DFT results

WMn3Ni12 in P4/mmm, #123
functional: r2SCAN
cell volume per atom: 11.3 A^3/atom

KMgCrSe3 in P21/m
functional: r2SCAN+rVV10
cell volume per atom: 25.0 A^3/atom